First-principles data

[r2SCAN+rVV10] α-cristobalite SiO2(101) with 4.9 single silanols per nm², band of the Hf-Cl stretch of Cl bonded to Hf (2 modes per cell) at the reacting site after the step O-HfCl3* + H2Se → O-HfCl2(SeH)* + HCl (earlier: HfCl4 binds at O-H and loses Cl as HCl), 1.6 nm² cell (remark: not checked against measurements; the product may have lower forms; less sure, as it couples to atoms that were held): infrared intensity (per cell, field normal to the surface) = 28 km/mol
[PBEsol on HSE06 geometries] monoclinic hafnium dioxide in P21/c, Zr_Hf-Lu_Hf, charge +1, spin 1, about C1 symmetry, nucleus: Hf with 7 O at 2.04 to 2.20 Å, 2.11 Å from the atom with the most spin (remark: the isotropic part lacks core polarization): isotropic ¹⁷⁷Hf hyperfine coupling a = -7.26 MHz, axial ¹⁷⁷Hf hyperfine coupling b (A∥ = a + 2b) = -0.21 MHz
[r2SCAN+rVV10] polar o-HfO2 with 12.5% of the cations replaced by Cr and 3.12% of the O sites left vacant as compensation, fully relaxed, one Hf28Cr4O62 SQS, uniform shift-across (SA) switching path through Pbcm, O passing through the cation planes (remark: includes an atom's hop to another site): volume per cation site (at the transition state) = 32.49 Å³, calculated band gap (at the transition state) = 1.90 eV
[r2SCAN] amorphous Ga-Zn oxide (Ga:Zn = 1:2), Zn atom (bonded to 4 O; 2.89 Å from the defect) at an O vacancy with one H 3.8 Å away (charge -1; as H on metal; the missing O was bonded to 2 Ga and 1 Zn; the metals nearest to the vacant site are Zn at 1.7 Å, Ga at 1.8 Å, Zn at 2.1 Å, Zn at 2.4 Å and Zn at 2.8 Å) (remark: such values missed their lab check; a learned potential made the glass; metals trap two of the electrons, and in HSE06 such forms are almost never as stable as charge +1): quadrupole coupling C_Q of ⁶⁷Zn = 24.5 MHz, field-gradient asymmetry η = 0.59